Calculated properties

α-cristobalite SiO$_{2}$ (101) with silanol number α$_{OH}$ = 4.9 nm⁻² (single silanols), surface O atom (bonded to H and Si, and to Hf of the adsorbate; level with the adsorbate-free surface's top heavy atom) beside the adsorbed product of the step O-Hf(OMe)3* + H2S → O-Hf(OMe)2(SH)* + MeOH (earlier: Hf(OMe)4 monomer binds at O-H and loses OMe as MeOH), coverage 0.61 × 10¹⁴ cm⁻²; HSE06 ΔSCF on r²SCAN+rVV10 geometries (remark: its lab check passed, but had no case like this; the product may have lower forms); E$_{B}$(O 1s) (adsorbate-free surface E$_{vac}$ = 0, calibrated to one experimental line) 539.38 eV; E$_{B}$(O 1s) − E$_{B}$(substrate O 1s) 1.43 eV
hydroxylated monoclinic HfO2(-111), with 2.3 terminal OH and 2.3 bridging OH per nm², surface O atom (bonded to 3 Hf, and to Hf of the adsorbate; 1.2 Å below the adsorbate-free surface's top heavy atom) beside the adsorbed product of the step O-Hf(C5H5)(NMe2)2* + O3 → O-Hf(NMe2)2(C5H5O3)* (earlier: HfCp(NMe2)3 binds at O-H and loses NMe2 as HNMe2), coverage 0.76 per nm²; PBEsol ΔSCF on r²SCAN+rVV10 geometries (remark: its lab check passed, but had no case like this; the product may have lower forms); E$_{B}$(O 1s) (adsorbate-free surface E$_{vac}$ = 0, calibrated to one experimental line) 535.35 eV; E$_{B}$(O 1s) − E$_{B}$(substrate O 1s) 0.00 eV
hydroxylated α-Al$_{2}$O$_{3}$(0001) (15.3 bridging OH/nm²), surface O atom (bonded to H and 2 Al, and to Zr of the adsorbate; 0.1 Å above the adsorbate-free surface's top heavy atom) beside the adsorbed product of the step O-H* + O-ZrCl3* → (O)2ZrCl2* + HCl (earlier: ZrCl4 binds at O-H and loses Cl as HCl), coverage 0.73 × 10¹⁴ cm⁻²; HSE06 ΔSCF on r²SCAN+rVV10 geometries (remark: its lab check passed, but had no case like this; the product may have lower forms); E$_{B}$(O 1s) (adsorbate-free surface E$_{vac}$ = 0, calibrated to one experimental line) 536.11 eV; E$_{B}$(O 1s) − E$_{B}$(substrate O 1s) 1.95 eV
pristine Rh(111), O atom (in C4MoO4; bonded to C; O-C 1.17 Å) of reacted Mo(CO)6 (split into C4MoO4 (on Rh) and 2 × CO (on Rh)), coverage 1.01 × 10¹⁴ cm⁻²; r²SCAN ΔSCF on r²SCAN+rVV10 geometries (remark: its lab check passed, but had no case like this; other products may be lower); O 1s XPS peak position on a Fermi-referenced binding-energy scale calibrated with one measured line 530.96 eV
bare non-crystalline InGaZnO$_{4}$, surface O atom (bonded to Ga, and to Si of the adsorbate; 0.4 Å above the adsorbate-free surface's top heavy atom) beside reacted SiH3(NMe2) (split into C2H8NSi (on O and Zn) and H (on Ga)), coverage 0.86 × 10¹⁴ cm⁻²; HSE06 ΔSCF on r²SCAN+rVV10 geometries (remark: its lab check passed, but had no case like this; one small patch, and a learned potential made the glass; other products may be lower); E$_{B}$(O 1s) (adsorbate-free surface E$_{vac}$ = 0, calibrated to one experimental line) 537.20 eV; E$_{B}$(O 1s) − E$_{B}$(substrate O 1s) 1.15 eV
monoclinic ZrO$_{2}$($\bar{1}$11) hydroxylated to 4.5 bridged OH groups/nm², surface O atom (bonded to H and Zr; accepting an H bond from O; 0.8 Å above the adsorbate-free surface's top heavy atom) beside intact adsorbed MeOH, coverage 0.75 × 10¹⁴ cm⁻²; r²SCAN ΔSCF on r²SCAN+rVV10 geometries (remark: its lab check passed, but had no case like this; a bond of the surface opens); E$_{B}$(O 1s) (adsorbate-free surface E$_{vac}$ = 0, calibrated to one experimental line) 535.88 eV; E$_{B}$(O 1s) − E$_{B}$(substrate O 1s) 1.22 eV; initial-state contribution to the substrate-referenced oxygen 1s binding-energy shift -0.05 eV; final-state contribution to the O 1s core-level shift relative to the substrate peak 1.27 eV
bare Mo(110), O atom (bonded to H and C, and to 2 Mo of the surface) of intact adsorbed hexafluoroacetylacetone (enol), coverage 0.89 per nm²; r²SCAN ΔSCF on r²SCAN+rVV10 geometries (remark: its lab check passed, but had no case like this); O 1s XPS peak position on a Fermi-referenced binding-energy scale calibrated with one measured line 533.93 eV
0.25 ML O(fcc)/Ir(111)-(2×2), O atom (in C4O4W; bonded to C; O-C 1.17 Å) of reacted W(CO)6 (split into C4O4W (on Ir and O) and 2 × CO (on Ir)), coverage 0.98 × 10¹⁴ cm⁻²; r²SCAN ΔSCF on r²SCAN+rVV10 geometries (remark: its lab check passed, but had no case like this; other products may be lower); O 1s XPS peak position on a Fermi-referenced binding-energy scale calibrated with one measured line 530.70 eV
bare, unpassivated (100) MgO, surface O atom (bonded to H and 5 Mg; donating an H bond to F; 0.1 Å above the adsorbate-free surface's top heavy atom) beside reacted HF (split into F (on Mg) and H (on O)), coverage 0.71 × 10¹⁴ cm⁻²; r²SCAN ΔSCF on r²SCAN+rVV10 geometries (remark: its lab check passed, but had no case like this; other products may be lower); E$_{B}$(O 1s) (adsorbate-free surface E$_{vac}$ = 0, calibrated to one experimental line) 535.70 eV; E$_{B}$(O 1s) − E$_{B}$(substrate O 1s) 1.83 eV; initial-state contribution to the substrate-referenced oxygen 1s binding-energy shift 1.34 eV; final-state contribution to the O 1s core-level shift relative to the substrate peak 0.49 eV